First-principles data

We ran PBEsol on TcGe2 [I4/mmm] and found that its ΔHf is -0.13 eV/atom.
We ran r²SCAN on DySc2Ta3N6 [P6_3/mcm] and found that its shear elastic modulus is 196 GPa and its Young's modulus is 478 GPa.
We ran HSE06 on GaGeSiP [R3m] (temperature: 300) and found that its phonon thermal conductivity in the direction of highest conductivity at room temperature from HSE06 Boltzmann transport calculations is 84.81 W/(m K), its direction-averaged LTC in the isotopically pure limit at room temperature (phonon BTE at the HSE06 level) is 97.26 W/(m K), its fraction of the scattering of heat-carrying phonons arising from four-phonon (4ph) processes in an HSE06 Boltzmann transport calculation at room temperature is 10.4 %, its κ-weighted median phonon MFP (HSE06, BTE, 300 K) is 585.6 nm, its BTE-calculated a-axis lattice thermal conductivity κL at room temperature at the HSE06 level is 81.72 W/(m K) and its BTE-calculated LTC along the b axis at room temperature using HSE06 is 81.72 W/(m K).
When the (12-30) face of Pb4Bi3 [P6_3/m] is calculated with r2SCAN+rVV10, the surface energy γ is 0.43 J/m².
We ran r2SCANh on LaBiTc2O10 [Pc] and found that its ΔHf is -1.85 eV/atom.
We ran r²SCAN on RaCa2Sn3Te3O18 [P312] and found that its ΔHf is -1.96 eV/atom.
We ran r2SCAN+rVV10 on KTlCdSe3 [Cc] and found that its density ρ is 5.36 g/cc, its formation energy ΔEcp relative to the most competing phases is 7 meV per atom and its cohesive energy per atom is 2.89 eV/atom.
When BiSbAs2 [P3m1] is calculated with r2SCAN+rVV10, the density ρ is 6.88 g/cc, the formation energy ΔEcp relative to the most competing phases is 47 meV per atom, the cohesive energy per atom is 2.85 eV/atom and the DOS at EF is 0.13 per eV per atom.